Simulation summary

GGA-PBEsol run on NiCuSi [F-43m], Ag substituting for Cu, 1 in 8 finished: lattice constant a = 5.406 Å, mean distance from the doped site to its 4 nearest neighbours = 2.415 Å, change in volume per atom = 2.044 %
r²SCAN run on InAlPAs [Pmm2], Mg substituting for Al, 1 in 8 finished: lattice constant a = 4.086 Å, lattice constant b = 4.113 Å, lattice constant c = 5.808 Å, mean distance from the doped site to its 4 nearest neighbours = 2.552 Å, change in volume per atom = 1.032 %
GGA-PBEsol run on Al4GaSb5 [#160], point defect Si_Sb (site 3 of 5), 1 out of 20 finished: lattice constant a = 4.331 Å, lattice constant c = 53.24 Å, mean distance from the doped site to its 4 nearest neighbours = 2.458 Å, change in volume per atom = -1.276 %
GGA-PBEsol run on SnSi7C6Ge2 [#6] finished: lattice constant a = 5.845 Å, lattice constant b = 3.245 Å, lattice constant c = 11.23 Å, β of the conventional cell = 99.21 °